Calculated properties

Formula  Symmetry  System  Method  Surface energy σ [J m-2]
InSbSnS  R3m  (11-20) surface, 4.8 Å film  DFT (PBEsol)  0.3